{"formula": "orthorhombic Bi2SeS2", "sg": "No. 62", "xc": "r2SCAN+D4", "density [g/cm^3]": 7.08, "E_hull (compound itself excluded from the hull) [meV per atom]": 12}
{"formula": "trigonal Ga4BaO7", "sg": "No. 149", "xc": "r²SCAN", "density [g/cm^3]": 5.72, "cohesive energy [eV/atom]": 5.08}
{"formula": "cubic Zn5Ni4As4", "sg": "No. 215", "xc": "r²SCAN", "density [g/cm^3]": 7.60, "E_hull (compound itself excluded from the hull) [meV per atom]": 117, "cohesive energy [eV/atom]": 3.02, "DOS at E_F [per eV per atom]": 0.23}
{"formula": "monoclinic Bi3KO5", "sg": "No. 7", "xc": "r²SCAN", "density [g/cm^3]": 7.38, "E_hull (compound itself excluded from the hull) [meV per atom]": 74, "cohesive energy [eV/atom]": 3.75}